| formula | system | method | interatomic distance from silicon to the nitrogen atom of the leaving ligand in the reactant [angstrom] | cumulative Wiberg-Mayer bond order of the leaving ligand to the remaining fragment | relaxed bond stiffness (inverse compliance) of the bond being cleaved [N/m] | q_Bader(LG), reactant (LG = leaving group) [e] | electronic dissociation energy with fragments kept at their geometries in the reactant [kJ/mol] |
|---|---|---|---|---|---|---|---|
| gas-phase reaction SiH(NMe2)3 → SiH(NMe2)2 + NMe2 | - | PBE0-D3(BJ) | 1.720 | 0.83 | 409 | -0.79 | 400 |
| gas-phase reaction SiH3(NHEt) → SiH3 + NHEt | - | PBE0-D3(BJ) | 1.715 | 0.91 | 406 | -0.77 | 408 |
| gas-phase reaction SiCl3(NC4H8) → SiCl3 + NC4H8 | NC4H8: pyrrolidino | PBE0-D3(BJ) | 1.680 | 0.89 | 466 | -0.73 | 412 |
| gas-phase reaction SiMe3(NSi2H6) → SiMe3 + NSi2H6 | NSi2H6: disilylamido | PBE0-D3(BJ) | 1.755 | 0.81 | 347 | -0.80 | 488 |
| the gas-phase reaction SiF4(NH2Me) → SiF4 + MeNH2 | - | PBE0-D3(BJ) | 2.049 | 0.39 | 80 | 0.09 | 161 |
| gas-phase reaction SiCp(NMe2)3 → SiCp(NMe2)2 + NMe2 | - | PBE0-D3(BJ) | 1.726 | 0.81 | 379 | -0.79 | 397 |
| the gas-phase reaction SiCl2(NHMe2) → SiCl2 + HNMe2 | - | PBE0-D3(BJ) | 2.027 | 0.54 | 107 | 0.04 | 144 |
| gas-phase reaction SiI(NMe2)3 → SiI(NMe2)2 + NMe2 | - | PBE0-D3(BJ) | 1.702 | 0.86 | 428 | -0.77 | 400 |
| gas-phase reaction SiCl3(NHiPr) → SiCl3 + NHiPr | - | PBE0-D3(BJ) | 1.673 | 0.91 | 516 | -0.73 | 442 |
| gas-phase reaction Si(NH2)2(NMe2)2 → Si(NH2)(NMe2)2 + NH2 | - | PBE0-D3(BJ) | 1.723 | 0.84 | 377 | -0.78 | 474 |
| gas-phase reaction Si(NMe2)3(OtBu) → Si(NMe2)2(OtBu) + NMe2 | - | PBE0-D3(BJ) | 1.719 | 0.82 | 418 | -0.79 | 419 |
| gas-phase reaction SiF3(NSi2H6) → SiF3 + NSi2H6 | NSi2H6: disilylamido | PBE0-D3(BJ) | 1.681 | 0.87 | 487 | -0.75 | 521 |